First-principles data

Li8Sm3Hg5 (space group C2) by DFT (r2SCAN) → energy of formation -0.3 eV/atom
orthorhombic NaLaTc2O6 (space group Pmn2_1) by DFT (r2SCAN) → net moment 0.0 μB/atom
Li2ReI6 (space group P-62m) by r²SCAN+rVV10 → largest atomic moment 1.98 μB, magnetisation 0.12 T
tetragonal Mn2OCl2 (space group I4/mmm) by r²SCAN+U+rVV10 → energy of formation -1.6 eV/atom
cubic perovskite NaMgF3 by DFT (r2SCAN) → net moment 0.0 μB/atom
trigonal RbScMo2O8 (space group P-3m1) by DFT (r2SCAN) → density 3.38 g/cm³, energy above competing phases -18 meV/atom, cohesive energy 5.81 eV/atom
tetragonal KNi2Se2 (space group I4/mmm), compare: mixture by RPBE against the same mixture → energy in RPBE above the mixture of its competing phases 74 meV per atom
orthorhombic TiWBe4B4 (space group Cmmm) by DFT (r2SCAN) → volume 8 Å³/atom
tetragonal Zr4MoCoSi2 (space group I4/mcm) by DFT (r2SCAN) → largest atomic moment 0.35 μB, magnetisation 0.10 T, size of the spin polarisation at Fermi level 3 %, lead of parallel spins over the best other order 7 meV per magnetic atom
Sn2P2Se6 (space group P21/c) by r²SCAN+rVV10 → energy of formation -0.3 eV/atom
orthorhombic LiFeVO4 (space group Cmcm) by DFT (r2SCAN) → density 3.90 g/cm³, energy above competing phases 49 meV/atom, cohesive energy 5.41 eV/atom
monoclinic NaMnPO4·H2O (space group P2_1) by r²SCAN+U+rVV10 → largest atomic moment 4.22 μB, magnetisation 0.00 T, lead of parallel spins over the best other order -16 meV per magnetic atom
tetragonal EuCrO2 (space group P4/mmm) by hybrid DFT (HSE06) → calculated band gap 0.1 eV
orthorhombic Lu2Se3 (space group Pnma) by r²SCAN+rVV10 → density 8.02 g/cm³, energy above competing phases 49 meV/atom, cohesive energy 5.50 eV/atom
TcMnAs (space group Pnma) by DFT (r2SCAN) → largest atomic moment 3.95 μB, magnetisation 0.00 T, size of the spin polarisation at Fermi level 0.0 %, lead of parallel spins over the best other order -83.5 meV per magnetic atom
cubic KLi2Bi (space group Fm-3m) by hybrid DFT (HSE06) → calculated least direct gap 1.20 eV
orthorhombic KCuMn2S3 (space group Fmmm) by DFT (PBE) → largest atomic moment 3.36 μB, magnetisation 0.00 T, lead of parallel spins over the best other order -586 meV per magnetic atom
LaCuTiO4 (space group Cmme) by DFT (r2SCAN) → net moment 0.0 μB/atom
Sr2MnTeO6 (space group Fm-3m) by hybrid DFT (HSE06) → net moment 0.0 μB/atom
orthorhombic BaZrTeSe2 (space group Pnma) by hybrid DFT (HSE06) → calculated least direct gap 0.56 eV
tetragonal KEuCu2Te4 (space group P4mm) by r²SCAN+rVV10 → energy of formation -0.8 eV/atom
double perovskite Ba2YSbO6 (space group Fm-3m) by DFT (r2SCAN) → density 6.44 g/cm³, energy above competing phases -110 meV/atom, cohesive energy 5.73 eV/atom
PbS2O7 (space group C2/c) by r²SCAN+rVV10 → energy of formation -1.4 eV/atom
orthorhombic LaLuAl2O6 (space group Pmc2_1) by DFT (r2SCAN) → volume 10 Å³/atom
Cr3GeN (space group P4/mbm), no spin by DFT (r2SCAN) → density 7.40 g/cm³, cohesive energy 3.86 eV/atom, states at Fermi level 1.046 per eV per atom
monoclinic Na2GeN2 (space group C2/c) by r²SCAN+rVV10 → volume 14 Å³/atom
monteponite (CdO) by DFT (r2SCAN) → density 8.18 g/cm³, energy above competing phases -339 meV/atom, cohesive energy 3.21 eV/atom; vs observed: density 8150 kg/m³ (cubic, 298 K), cohesive energy 3.2 eV per atom (rocksalt)
orthorhombic BaCa2Br6 (space group Pnma) by hybrid DFT (HSE06) → calculated band gap 5.9 eV
monoclinic KAuF4 (space group Cc) by hybrid DFT (HSE06) → calculated least direct gap 4.87 eV
hexagonal U2Al3C4 (space group P6_3/mmc) by DFT (PBE) → energy of formation -0.2 eV/atom
orthorhombic CsSrI3 (space group Cmcm) by hybrid DFT (HSE06) → calculated least direct gap 4.91 eV
AcOs2P2 (space group I4/mmm) by DFT (PBE) → net moment 0.0 μB/atom